First-principles data

Cs2InF5 (space group P4/mmm); HSE06+BSE; binding energy E_bind of the lowest momentum-direct exciton: 2.255 eV; energy of the first bright exciton: 5.204 eV; n_BSE(589 nm): 1.537
K4NiPdS4 (space group C2/m); PBEsol (remark: doubtful: two programs disagree under PBEsol); average electron effective mass: 0.77 m₀
rock-salt RbF (space group Fm-3m), +1% uniaxial strain along [001]; vdW-DF-C09; average electron effective mass: 0.46 m₀
RuPt2AgCu4 (space group R-3m); GAM (remark: doubtful: it includes the strain energy of another functional's geometry); E_form: 0.09 eV atom⁻¹
HfTi2N2 (space group Immm); r²SCAN+SOC; E_form: -1.68 eV atom⁻¹
LiP3O8 (space group C2/m); RPA@r²SCAN; E_form: -2.17 eV atom⁻¹
MnGe3S4 (space group Pmmm); MS2 (remark: not the ground state); total magnetic moment per atom: 0.62 μB/atom
Y3InS6 (space group Cmc21), -2.25% uniaxial strain along [100]; r2SCAN; atomic volume: 23.3 Å^3/atom
rock-salt gallium(II) telluride (space group Fm-3m), -0.5% uniaxial strain along [110]; r2SCAN; theoretical energy band gap: 0.00 eV [experiment: unstrained GaTe (layered, C2/m): band gap 1.66 eV (300 K)]
InGeS3 (space group P-31m); PET-OMAD-S+D3(BJ) (machine-learned potential); E_form: -0.57 eV atom⁻¹
Ga2Al3BAs6 (space group Cm); PET-OMAD-S (machine-learned potential); E_form: -0.23 eV atom⁻¹
LaAg2Sn2 (space group I4/mmm); SCAN+rVV10; E_form: -0.54 eV atom⁻¹